When the etch step (*O)3SiF + HF(g) + NH3(g) → (*O)2SiF2 + *OH + NH3(g) (HF breaking the Si-O back bond, with NH3 as the proton's relay) on (101) surface of α-cristobalite SiO2 with 4.9 fluorine atoms per square nanometer (1.63 nm² supercell) is calculated with r2SCAN+rVV10, the final-state length of the newly formed Si–F bond is 1.58 angstrom and the final-state length of the newly formed O–H bond is 0.97 angstrom. We ran transition-state theory on optB88-vdW//r2SCAN+rVV10 on the reaction Mo(cht)(CO)3 → Mo(cht)(CO)2* + CO* (Mo(cht)(CO)3 = tricarbonyl(cycloheptatriene)molybdenum) on clean Mo(110) (1.12 nm² surface unit cell, gas-phase pressure of 10 Pa) (remark: r2SCAN+rVV10 missed its lab check on sticking probabilities; a higher saddle may lie on the way; the adsorbed molecule has a nearly broken bond; the product can fall back, so it assumes a further step that takes 1 s) and found that its log10 of the net turnover frequency in s⁻¹ at 150 °C, neglecting competing reactions is 2.7, its log10 of the net turnover frequency in s⁻¹ at 250 °C, neglecting competing reactions is 2.2, its log10 of the net turnover frequency in s⁻¹ at 350 °C, neglecting competing reactions is 1.8 and its log10 of the net turnover frequency in s⁻¹ at 450 °C, neglecting competing reactions is 1.5. When Hf(MeCp)2Me(OMe) adsorbed on W(110), with half a layer of O in threefold hollows (2×1) (0.59 intact molecules per nm²) is calculated with r2SCAN+rVV10 (remark: at best metastable, as a reacted form is lower in r2SCAN+rVV10), the shortest interfacial C-W bond, adsorbate C to substrate W is 2.32 angstrom, the maximum change in Hf–C bond length upon adsorption is 0.214 angstrom, the maximum change in Hf–O bond length upon adsorption is -0.022 angstrom and the maximum change in C–O bond length upon adsorption is 0.012 angstrom. When the reaction CH3O3S* → CH3O2S* + O* at a full inhibitor layer of methanesulfonic acid (bound by MeSO3H → CH3SO3* + ½ H2; 5.7 per nm²) on bare Ru(0001) (1.57 nm² cell) is calculated with rev-vdW-DF2//r2SCAN+rVV10 (remark: r2SCAN+rVV10 missed its lab check on layers' densities and losses; the products may lie far above their lowest places), the energy of reaction to the adsorbed products is 1.18 eV. We ran LC-ωPBE-D3(BJ)/SMD//B3LYP-D4 on the aqueous cleavage of the Si-O bond of Si(OH)2(O⁻)-OSiH3 (a cluster model of SiO2 in an alkali) by acid hydrolysis with H3O⁺ (3 further explicit waters, etchant at 1 mol/L, associative path) (remark: this method missed its lab check; the change with temperature is unreliable) and found that its per-bond log10 TST rate (rate in s⁻¹) for 1 M etchant at T = 80 °C is 2.0 and its per-bond log10 TST rate (rate in s⁻¹) for 1 M etchant at T = 160 °C is 3.7. We ran transition-state theory on HSE06-D3(BJ)//r2SCAN+rVV10 on the reaction MoOCl4* + H2 → MoHCl4(OH)* on amorphous Al2O3 with 7.2 OH per nm², carrying the product of MoCl5 → MoCl4* + Cl* (with one of the surface's O pulled off it and onto the Mo in the product's settled form, so that the unit has no bond to the surface) (1.11 nm² cell, gas at 10 Pa) (remark: not checked against measurements; one patch of a glass that a learned potential made; the precursor's own reaction is doubtful; the product can fall back, so it assumes a further step that takes 1 s; the slab has a lower form; with estimated vibrations) and found that its log10 of the net turnover frequency in s⁻¹ at 150 °C, neglecting competing reactions is -22.1, its log10 of the net turnover frequency in s⁻¹ at 250 °C, neglecting competing reactions is -20.0, its log10 of the net turnover frequency in s⁻¹ at 350 °C, neglecting competing reactions is -18.7 and its log10 of the net turnover frequency in s⁻¹ at 450 °C, neglecting competing reactions is -17.7. We ran ωB97M-V//ωB97X-D3(BJ) on the metathesis reaction GaF3 + Si2H6 → GaHF2 + SiH3SiH2F in the gas phase (remark: not checked against measurements) and found that its activation enthalpy at 298 K relative to the separated reactants on the singlet surface is 2.6 kJ mol⁻¹. When a Zn atom (bonded to 4 O at 1.92 to 2.06 Å) in low-density a-InGaZnO4 (ρ = 5.24 g/cm³) (pristine, quenched model 2) is calculated with r2SCAN with semicore states (remark: such values missed their lab check; a learned potential made the glass), the ⁶⁷Zn NMR quadrupolar coupling parameter C_Q is -26.9 MHz. When the etch step (*Si)3Si(OH) + HCl(g) → (*Si)3SiCl + H2O(g) (HCl replacing OH) on OH-terminated Si(111) (one OH per top-layer Si) (1.15 nm² supercell) is calculated with HSE06-D3(BJ)//r2SCAN+rVV10 (remark: r2SCAN+rVV10 missed its lab check on barriers; a higher saddle may lie on the way; a lower path may exist; the saddle covers only a later part of the step), the kinetic barrier from the starting point of the reaction pathway is 0.62 eV and the E(TS) − E(separated reactants) is 0.08 eV. We ran HSE06 on r2SCAN geometries on an O atom (bonded to 1 Ga and 2 Zn at 1.90 to 1.96 Å) in amorphous Ga-Zn-O with Ga:Zn = 1:5 (pristine, quenched model 2) (remark: such values missed their lab check; a learned potential made the glass) and found that its electric quadrupole coupling constant C_Q of the O-17 nucleus is 5.94 MHz. When the Ru_i defect in ZnO is calculated with HSE (remark: this charge state isn't settled), the shortest Ru–O bond length, q = +4 is 1.89 angstrom, the shortest Ru–O bond length, q = +3 is 1.99 angstrom, the shortest Ru–O bond length, q = +2 is 2.11 angstrom, the shortest Ru–O bond length, q = +1 is 1.92 angstrom and the shortest Ru–O bond length, q = 0 is 1.92 angstrom. We ran GGA-PBEsol on Ag migration by the interstitial mechanism in HfO2 [Pca21] (path: the lowest for long-range travel along one line, charge 0) (remark: a rival form or path lies close; the supercell may bias an open shell's anisotropy; not checked against measurements) and found that its lowest principal component of the activation elastic dipole tensor, transition state minus the orientation average of the ground state (positive if the crystal expands) is -4.0 eV, its second-largest eigenvalue of the migration dipole tensor P_sad − ⟨P_gs⟩, ground state averaged over its orientations, positive sign for dilation is 6.7 eV and its max. principal value of the migration dipole tensor, transition state minus orientational average of the ground state (> 0 for expansion) is 8.2 eV. When SrAu3Al2 [Pnma] (r2SCAN-relaxed structure, b < c < a) is calculated with r2SCAN with spin–orbit coupling + Boltzmann transport with a constant mean free path (remark: the same calculation in r2SCAN missed its lab check; a component's sign depends on the scattering that is assumed), the normal Hall coefficient at 295 K (low field along a, negative for n-type conduction) is -3.65 ×10⁻¹⁰ m³/C, the low-field Hall coefficient R_0 for H ∥ b at T = 295 K is -4.58 ×10⁻¹⁰ m³/C, the low-field ordinary Hall coefficient R_H at 295 K for B ∥ c is -10.1 ×10⁻¹⁰ m³/C and the 295 K ordinary Hall coeff. (low field, avg. over directions, − for electrons, + for holes) is -6.11 ×10⁻¹⁰ m³/C. When a free-standing (101) film of 8 cation layers cut from polar orthorhombic (Pca21) ZrO2 (polar axis c, at -3% biaxial strain, bare, faces named by its polarization as cut) is calculated with r2SCAN+rVV10 (remark: not checked against measurements), the bulk energy change from the unstrained monoclinic (P21/c) phase to the parent crystal at the slab's strain is 111.8 meV per cation. We ran r2SCAN on HSE06 geometries on the Al_C defect in diamond (C) (charge 0, spin 1/2, about C3v symmetry, nucleus: C with 4 C at 1.52 to 1.56 Å, 4.17 Å from the atom with the most spin, mean of 3 alike) and found that its Voronoi spin population of the atom is 0.012 electrons. When the gas-phase dissociative ionization e⁻ + W(C2Me2)(CO)4 → W(CO)4⁺ + MeC≡CMe + 2 e⁻ (C2Me2: 2-butyne) is calculated with B2GP-PLYP-D3(BJ)//ωB97X-D3(BJ) (remark: not checked against measurements), the 0 K thermochemical threshold energy is 10.83 eV. When CH2NH(a) → CHNH(a) + H(a) on the Si-terminated (111) face of NiSi2 is calculated with optB88-vdW//rev-vdW-DF2 (remark: not checked against measurements), the ΔE_r (each adsorbed species calculated separately) is 0.46 eV. When planar-constrained hexagonal h-Zn0.67Mg0.33O doped with Y on 8.33% of cation sites and charge-balanced by 4.17% cation vacancies (σ = 0, single SQS configuration, Zn26Mg16Y4O48) is calculated with DFT-LDA (remark: not checked against measurements), the energy above the wurtzite phase is 43.3 meV per formula unit. We ran PBE0-D3(BJ)//ωB97X-D3(BJ) on C2F5CH=CH2 → CF3CFCHCH2 + F (gas phase) (parent molecule: 3,3,4,4,4-pentafluoro-1-butene) (remark: not checked against measurements) and found that its BDE(0 K) is 4.18 eV. We ran HSE06 on r2SCAN geometries on an O atom (bonded to 1 In and 3 Zn; 3.57 Å from the defect) at interstitial H (charge -1; as a hydroxyl; nearest metals In at 2.5 Å, Zn at 2.7 Å, Zn at 2.7 Å, Zn at 2.7 Å and Zn at 2.7 Å) in a-InGaZnO (In:Ga:Zn = 1:1:4) (remark: such values missed their lab check; a learned potential made the glass; metals trap two of the electrons, and in HSE06 such forms are almost never as stable as charge +1; includes a lasting rearrangement of the glass; the sign means little, as η is near 1) and found that its electric quadrupole coupling constant C_Q of the O-17 nucleus is 1.25 MHz. When the aqueous cleavage of the Si-O bond of SiH(SiH3)2-OH (a cluster model of silicon) by F⁻ (3 additional explicit water molecules, 1 M etchant, associative mechanism) is calculated with ωB97M-V/SMD//B3LYP-D4 (remark: this method missed its lab check; the change with temperature is unreliable), the activation free energy at 80 °C (largest rise from the reactants or any earlier minimum) is 94.7 kJ mol⁻¹ and the per-bond log10 TST rate (rate in s⁻¹) for 1 M etchant at T = 80 °C is -1.1. We ran r2SCAN+rVV10 on a single Sb atom on free-standing graphene with a V4 pore formed by removing a C atom together with its three nearest neighbours, 6 rim atoms each capped by one H (at its adsorption site) and found that its Bader charge of Sb is 0.72 e, its local magnetic moment on the Sb atom from Hirshfeld partitioning is 0.81 μB, its net magnetic moment (spin) is 1 μB and its closest Sb–C distance is 2.22 angstrom. When oxygen vacancy near the a-Al2O3/a-InGa3Zn2O8 interface (5.1 Å into the amorphous Al2O3 from interface 2, total charge +2, reaction: H in the O vacancy + H on a nearby anion → the vacancy + H2) is calculated with HSE06 + transition-state theory with a kT/h prefactor (remark: one path at one site in one model; the H2 is bound to the site; the reactants have a lower arrangement; not checked against measurements), the log10 of the zero-point-energy-corrected forward reaction frequency in Hz (s⁻¹) at 125 °C is 5.1 and the log10 of the zero-point-energy-corrected forward reaction frequency in Hz (s⁻¹) at 400 °C is 8.5. When the anatase polymorph of TiO2 with substitution of 1 Ti by Ca and 2 O by F in every 8 formula units (most stable of the configurations tested, unstressed P-42m structure, axes as in ideal anatase with a ≤ b) is calculated with r2SCAN+rVV10 (remark: this method missed its lab check), the a-axis soft-mode frequency is 190 cm⁻¹, the soft phonon frequency for polarization along b is 190 cm⁻¹, the c-axis soft-mode frequency is 262 cm⁻¹, the proportion of the ionic dielectric response along a arising from the soft phonon is 0.21, the ratio of the soft-mode dielectric strength to the ionic permittivity along b is 0.21 and the relative contribution of the soft mode to the lattice dielectric constant along c is 0.15.